Simulation summary

InGaZnO₄ in a low-density amorphous state at 5.24 g/cm³, O atom (neighbours Ga at 1.83 Å (which has 4 O), Ga at 1.83 Å (4 O), In at 2.28 Å (6 O)), defect-free quenched configuration #7, spectral broadening 1 eV, measured ZnO peak used as the energy calibration standard; r2SCAN with a full core hole (remark: not checked against measurements; a learned potential made the glass); cross section at the 1st of 4 maxima in the O K-edge NEXAFS spectrum: 0.90 Mb; σ_abs at O K-edge peak 2 of 4: 0.96 Mb; O K-edge XAS peak height (absolute cross section, 3rd of 4 peaks): 0.77 Mb; O K-edge NEXAFS peak height (absolute cross section, 4th of 4 peaks): 0.46 Mb
indium zinc oxide (amorphous, 5 In per 1 Zn), O atom (neighbours Zn at 1.90 Å (which has 4 O), In at 2.09 Å (6 O), In at 2.22 Å (6 O)), defect-free quenched configuration #6, spectral broadening 1 eV, measured ZnO peak used as the energy calibration standard; r2SCAN with a full core hole (remark: not checked against measurements; a learned potential made the glass); cross section at the 1st of 3 maxima in the O K-edge NEXAFS spectrum: 0.72 Mb; σ_abs at O K-edge peak 2 of 3: 0.81 Mb; O K-edge XAS peak height (absolute cross section, 3rd of 3 peaks): 0.80 Mb
amorphous In-Ga-Zn-O (In:Ga:Zn = 2:3:1), O atom (neighbours Ga at 1.80 Å (which has 5 O), In at 2.04 Å (6 O), Zn at 2.13 Å (6 O)), defect-free quenched configuration #1, spectral broadening 1 eV, measured ZnO peak used as the energy calibration standard; r2SCAN with a full core hole (remark: not checked against measurements; a learned potential made the glass); cross section at the 1st of 4 maxima in the O K-edge NEXAFS spectrum: 1.03 Mb; σ_abs at O K-edge peak 2 of 4: 0.83 Mb; O K-edge XAS peak height (absolute cross section, 3rd of 4 peaks): 0.69 Mb; O K-edge NEXAFS peak height (absolute cross section, 4th of 4 peaks): 0.42 Mb
amorphous In-Ga-Zn oxide (In:Ga:Zn = 1:4:1), O atom (neighbours Ga at 1.81 Å (which has 4 O), Ga at 1.85 Å (4 O), Zn at 1.99 Å (5 O)), defect-free, quenched sample 1, 1 eV broadening, energy scale calibrated to ZnO's measured peak; r2SCAN with a full core hole (remark: not checked against measurements; a learned potential made the glass); cross section at the 1st of 3 maxima in the O K-edge NEXAFS spectrum: 1.02 Mb; σ_abs at O K-edge peak 2 of 3: 1.13 Mb; O K-edge XAS peak height (absolute cross section, 3rd of 3 peaks): 0.52 Mb
gallium zinc oxide (amorphous, 2 Ga per 1 Zn), O atom (neighbours Ga at 1.81 Å (which has 4 O), Zn at 1.93 Å (4 O), Zn at 1.95 Å (4 O)), defect-free quenched configuration #7, spectral broadening 1 eV, measured ZnO peak used as the energy calibration standard; r2SCAN with a full core hole (remark: not checked against measurements; a learned potential made the glass); cross section at the 1st of 2 maxima in the O K-edge NEXAFS spectrum: 1.01 Mb; σ_abs at O K-edge peak 2 of 2: 0.40 Mb
amorphous Ga-Zn oxide (Ga:Zn = 1:5), O atom (neighbours Ga at 1.92 Å (which has 5 O), Zn at 1.95 Å (4 O), Zn at 2.02 Å (4 O), Zn at 2.15 Å (5 O)), defect-free, quenched sample 1, 1 eV broadening, energy scale calibrated to ZnO's measured peak; r2SCAN with a full core hole (remark: not checked against measurements; a learned potential made the glass); cross section at the 1st of 2 maxima in the O K-edge NEXAFS spectrum: 1.54 Mb; σ_abs at O K-edge peak 2 of 2: 0.51 Mb
indium gallium oxide (amorphous, 1 In per 2 Ga), mean spectrum of 8 random O atoms, defect-free quenched configuration #6, spectral broadening 1 eV, measured ZnO peak used as the energy calibration standard; r2SCAN with a full core hole (remark: not checked against measurements; a learned potential made the glass); cross section at the 1st of 2 maxima in the O K-edge NEXAFS spectrum: 1.12 Mb; σ_abs at O K-edge peak 2 of 2: 0.77 Mb
indium zinc oxide (amorphous, 1 In per 5 Zn), O atom (neighbours Zn at 1.97 Å (which has 4 O), Zn at 1.98 Å (4 O), Zn at 1.99 Å (4 O), In at 2.10 Å (5 O); 3.58 Å from the defect) at an O vacancy (charge +2; the missing O was bonded to 1 In and 2 Zn; nearest metals In at 2.1 Å, Zn at 2.3 Å, Zn at 2.4 Å, Zn at 3.1 Å and Zn at 3.1 Å), broadening = 1 eV, energy calibrated to expt. ZnO peak; r2SCAN with a full core hole (remark: not checked against measurements; a learned potential made the glass); cross section at the 1st of 2 maxima in the O K-edge NEXAFS spectrum: 0.78 Mb; σ_abs at O K-edge peak 2 of 2: 1.27 Mb